Within HSE06, Mg on B's site next to N on B's site in h-BN (P63/mmc) (at the measured lattice, charge 0, spin 1/2, about C1 symmetry, nucleus: B with 3 N at 1.44 to 1.47 Å, 2.46 Å from the atom with the most spin) (remark: in a test radical the isotropic part was over 25% off the all-electron value) is found to have a smallest-magnitude principal value of the ¹¹B hyperfine tensor of -1.58 MHz, a ¹¹B principal hyperfine component A2 (intermediate in magnitude) of 3.04 MHz, a largest-magnitude principal value of A(¹¹B) of -5.79 MHz and a core contribution to A_iso(¹¹B) of -3.09 MHz.